Computed values

The reaction O-Ta(NtBu)(NEt2)2* + H2O → O-Ta(NtBu)(NEt2)(OH)* + HNEt2 (co-reactant's ligand exchange; following O-H* + Ta(NtBu)(NEt2)3 → O-Ta(NtBu)(NEt2)2* + HNEt2; the grafted Ta is bonded to one O and two OH of the surface) on hydroxylated α-Al$_{2}$O$_{3}$(0001) surface with 15.3 nm⁻² of bridging OH (A$_{cell}$ = 1.37 nm²) was studied in transition-state theory on rev-vdW-DF2//r2SCAN+rVV10 (remark: r2SCAN+rVV10 missed its lab check on barriers; a higher saddle may lie on the way; a lower path may exist), where its log10 of the gas-surface reaction rate per available site (s⁻¹) at a reactant partial pressure of 1 Torr and 100 °C equals -6.0, its log10 of the gas-surface reaction rate per available site (s⁻¹) at a reactant partial pressure of 1 Torr and 200 °C equals -4.4, its log10 of the gas-surface reaction rate per available site (s⁻¹) at a reactant partial pressure of 1 Torr and 300 °C equals -3.3, its log10 of the gas-surface reaction rate per available site (s⁻¹) at a reactant partial pressure of 1 Torr and 400 °C equals -2.5, its log10 surface reaction rate constant (s⁻¹, from the adsorbed state, 100 °C) equals -4.2 and its log10 surface reaction rate constant (s⁻¹, from the adsorbed state, 200 °C) equals -0.7.
Within r2SCAN ΔSCF, an O atom (neighbours Ga at 1.88 Å (which has 4 O), Zn at 2.00 Å (4 O), In at 2.21 Å (6 O), Zn at 2.35 Å (4 O)) in amorphous In-Ga-Zn-O (In:Ga:Zn = 1:1:4) (quenched structure 6, no defects) (remark: not checked against measurements; a learned potential made the glass) is found to have a ΔBE(O 1s) relative to the O mean in the defect-free film of 0.37 eV.
Within one-shot HSE06 on r2SCAN+rVV10 orbitals and geometries, an M-phase (P21/c) ZrO$_{2}$ (111) film with 6 layers of metal ions and vacuum on both sides (without passivation, 1 Si_Zr per 49 Å² cell, dopants in the top cation layer) (remark: not checked against measurements; the k-mesh can miss a band edge) is found to have an ionization energy (IE) on the side nearer the dopant atoms of 7.97 eV, an ionisation potential of the surface furthest from the dopants of 7.64 eV, an electron affinity of the surface near the dopants of 2.79 eV, an electron affinity χ on the far side of the film of 2.46 eV and a calculated bandgap energy (counting any surface states) of 5.2 eV.
Within rev-vdW-DF2 on r2SCAN+rVV10 geometries, one Sr atom on a free-standing h-BN sheet, one layer thick, with a 21.8° grain boundary built from 5-7 dislocation cores with N-N bonds (remark: not checked against measurements) is found to have an activation energy for passing through the sheet from above, starting from the landing site of 4.38 eV and an energy barrier for penetration through the sheet from below, measured from the landing site of 5.19 eV.